Computed values

Formula & System & Functional & Remark & Mean Br-Ag ICOHP (added Br bonded to 4 Ag) [eV] & Mean Br-Ag bond order ICOBI (added Br bonded to 4 Ag) \\
\hline
initially bare Ag(100), after adsorbing 3.0 Br per nm² & 1.33 nm² cell & r2SCAN+rVV10 & from a provisional projection & -0.69 & 0.12 \\